With r²SCAN+rVV10, we obtain for Po2Se in No. 186 an electron density of states mass of 0.30 m_e, an effective density of conduction states at 300 K of 4.1e+18 per cm³, a distance to the next conduction band of 0.46 eV, a hole mass of 0.30 m_e, a hole density of states mass of 1.4 m_e and an effective density of valence states at 300 K of 4.1e+19 per cm³. With r²SCAN+rVV10, we obtain for CuInHfTe2Se in Cmcm an electron density of states mass of 0.35 m_e, an effective density of conduction states at 300 K of 5.3e+18 per cm³, a distance to the next conduction band of 0.10 eV, a hole mass of 0.21 m_e, a hole density of states mass of 0.21 m_e and an effective density of valence states at 300 K of 2.4e+18 per cm³. Calculations on CdMnH2F8 in No. 12 with r²SCAN+U+rVV10 yield an electron density of states mass of 6.4 m_e, an effective density of conduction states at 300 K of 4e+20 per cm³, a distance to the next conduction band of its spin of 0.23 eV, a distance to the conduction bottom of the other spin of 0.61 eV, a hole mass of 4.8 m_e and a hole density of states mass of 4.0 m_e. With r2SCAN, we obtain for CsTlRuF6 in No. 44 an electron density of states mass of 21 m_e, an effective density of conduction states at 300 K of 2.5e+21 per cm³, a distance to the next conduction band of its spin of 0.00 eV, a hole density of states mass of 24 m_e, an effective density of valence states at 300 K of 2.9e+21 per cm³ and a distance to the next valence band of its spin of 0.02 eV. Calculations on BaGaF5 in C2/c with r2SCAN yield an electron density of states mass of 0.57 m_e, an effective density of conduction states at 300 K of 1.1e+19 per cm³, a distance to the next conduction band of 1.98 eV, a hole mass of 20 m_e, a hole density of states mass of 26 m_e and an effective density of valence states at 300 K of 3.3e+21 per cm³. Calculations on Rb3K2InI6 in No. 12 with r²SCAN+rVV10 yield an electron density of states mass of 1.2 m_e, an effective density of conduction states at 300 K of 3.2e+19 per cm³, a distance to the next conduction band of 0.45 eV, a hole mass of 5.2 m_e, a hole density of states mass of 11 m_e and an effective density of valence states at 300 K of 9.1e+20 per cm³. With r2SCAN, we obtain for KAuF6 in No. 166 an electron density of states mass of 12 m_e, an effective density of conduction states at 300 K of 1.1e+21 per cm³, a distance to the next conduction band of 0.00 eV, a hole mass of 4.6 m_e, a hole density of states mass of 9.3 m_e and an effective density of valence states at 300 K of 7.1e+20 per cm³. With r²SCAN+rVV10, we obtain for Rb2KUSe4 in No. 10 an electron density of states mass of 12 m_e, an effective density of conduction states at 300 K of 1.1e+21 per cm³, a distance to the next conduction band of its spin of 0.00 eV, a hole mass of 1.3 m_e, a hole density of states mass of 1.3 m_e and an effective density of valence states at 300 K of 3.6e+19 per cm³. Calculations on RbLuFeS3 in No. 11 with r²SCAN+rVV10 yield an electron density of states mass of 12 m_e, an effective density of conduction states at 300 K of 1.1e+21 per cm³, a distance to the next conduction band of its spin of 0.10 eV, a hole mass of 10 m_e, a hole density of states mass of 5.7 m_e and an effective density of valence states at 300 K of 3.4e+20 per cm³. With r2SCAN, we obtain for Na2ErWO4(PO4) in No. 73 an electron density of states mass of 5.0 m_e, an effective density of conduction states at 300 K of 2.8e+20 per cm³, a distance to the next conduction band of 0.00 eV, a hole mass of 11 m_e, a hole density of states mass of 14 m_e and an effective density of valence states at 300 K of 1.3e+21 per cm³. With r2SCAN, we obtain for Cs4V2O7 in No. 12 an electron density of states mass of 7.8 m_e, an effective density of conduction states at 300 K of 5.5e+20 per cm³, a distance to the next conduction band of 0.01 eV, a hole mass of 12 m_e, a hole density of states mass of 8.8 m_e and an effective density of valence states at 300 K of 6.5e+20 per cm³. With r²SCAN+rVV10, we obtain for Ba2OS in No. 62 an electron density of states mass of 0.55 m_e, an effective density of conduction states at 300 K of 1e+19 per cm³, a distance to the next conduction band of 0.11 eV, a hole mass of 3.4 m_e, a hole density of states mass of 4.4 m_e and an effective density of valence states at 300 K of 2.3e+20 per cm³. With r²SCAN+rVV10, we obtain for RbK4CuO2Se in No. 123 an electron density of states mass of 2.3 m_e, an effective density of conduction states at 300 K of 9e+19 per cm³, a distance to the next conduction band of 1.59 eV, a hole mass of 5.1 m_e, a hole density of states mass of 10 m_e and an effective density of valence states at 300 K of 8.2e+20 per cm³. Calculations on Rb3BiCl6 in No. 14 with r²SCAN+rVV10 yield an electron density of states mass of 2.4 m_e, an effective density of conduction states at 300 K of 9.5e+19 per cm³, a distance to the next conduction band of 0.00 eV, a hole mass of 5.8 m_e, a hole density of states mass of 6.4 m_e and an effective density of valence states at 300 K of 4e+20 per cm³. Calculations on RuBr2Cl2 in Cmmm with r²SCAN+rVV10 yield an electron density of states mass of 3.5 m_e, an effective density of conduction states at 300 K of 1.6e+20 per cm³, a distance to the next conduction band of its spin of 0.03 eV, a hole mass of 1.7 m_e, a hole density of states mass of 4.1 m_e and an effective density of valence states at 300 K of 2.1e+20 per cm³. With r²SCAN+rVV10, we obtain for Ag2CuTaTe4 in No. 111 an electron density of states mass of 1.7 m_e, an effective density of conduction states at 300 K of 5.8e+19 per cm³, a distance to the next conduction band of 0.35 eV, a hole mass of 0.59 m_e, a hole density of states mass of 0.74 m_e and an effective density of valence states at 300 K of 1.6e+19 per cm³.